First-principles data

(1 0 0) tetragonal Zn5S2Te3 surface (No. 119), 6.2 Å thick film by HSE06 (remark: doubtful: the cells may differ in a second way, such as a distortion that only some of them made, so their differences needn't come from the stated change) → CBM depth below vacuum 3.35 eV
(1 0 1) tetragonal Zr2BiO2 surface (No. 139), 7.1 Å thick film by LDA → CBM depth below vacuum 2.89 eV